Calculated properties

When GeSe2 (space group Fdd2, No. 43) is calculated with DFT-HSE06, the calculated band gap is 2.48 eV. In the lab, GeSe2 (amorphous) shows an optical gap of 2.18 eV (298 K, Tauc gap).

We ran r2SCAN+rVV10 on a (001)-oriented surface of SnPbKRbBr2Cl4 (space group P2_1/m, No. 11) and found that its ionisation energy is 6.46 eV.

We ran DFT-r2SCAN on Mo3Sc2Si4 (space group Pnma, No. 62) and found that its K0 is 178 GPa.

We ran r2SCAN+rVV10 on BiNaS2 (space group Cmme, No. 67) and found that its net magnetic moment μ is 0.00 μB per atom.

We ran DFT-r2SCAN on Ta2O5 (space group C2/m, No. 12) and found that its Wulff-shape surface energy Σγ_hkl A_hkl/ΣA_hkl is 0.80 J/m2, its largest {hkl} Wulff area fraction is 45 %, its equilibrium crystal shape (ECS) flatness is 2.14, its equilibrium crystal shape (ECS) elongation is 1.33, its sphericity (Wulff construction) is 0.77 and its formation energy of a 5 nm nanoparticle is -2.948 eV/atom.

We ran r2SCAN+rVV10 on Be2V2O7 (space group P-1) and found that its shear modulus μ is 57 GPa and its modulus of elasticity is 145 GPa.

We ran DFT-r2SCAN on GaIr4Sc5 (space group P4/m, No. 83) and found that its shear modulus μ is 75 GPa and its modulus of elasticity is 193 GPa.

When Mg6AsPN2 (space group Pmn2_1, No. 31) is calculated with r2SCAN+rVV10, the formation energy from the elements is -0.92 eV/atom.

When Zn8Pd9Si2 (space group P4/mmm, No. 123) (element: Si) is calculated with DFT-r2SCAN, the γ (most stable face and termination) is 1.02 J/m2, the work function ϕ of the energetically favoured termination of the easiest-to-form crystal face is 4.77 eV and the Si fraction of the lowest-energy surface in top view is 57 %.

When Au3Er3Sb4 (space group I-43d, No. 220) is calculated with DFT-r2SCAN, the volume is 23.7 A^3/atom.

When Eu3F7 (space group P6_3/m, No. 176) is calculated with DFT-r2SCAN, the volume is 16.9 A^3/atom.

When PtLaSi (space group I4_1md, No. 109) is calculated with DFT-r2SCAN, the ρ is 9.02 g/cm³, the energy above the convex hull of competing phases is -62 meV per atom, the cohesive energy is 6.01 eV/atom and the D(EF) is 0.63 per eV per atom.

When LaAu3O6 (space group P-3m1) is calculated with DFT-r2SCAN, the volume is 15.3 A^3/atom.

We ran RPBE on the (111) surface of BaRh2B2 (space group Fddd) (slab: large) and found that its H adsorption energy (RPBE) is -0.56 eV, its N adsorption energy (RPBE) is -1.21 eV and its RPBE adsorption energy difference E_ads(H) − E_ads(N) is 0.65 eV.

When GaMg2SbN4 (space group Pc, No. 7) is calculated with r2SCAN+rVV10, the volume is 12.8 A^3/atom.

We ran DFT-r2SCAN on NaSrP (space group P-62m) and found that its formation energy from the elements is -0.99 eV/atom.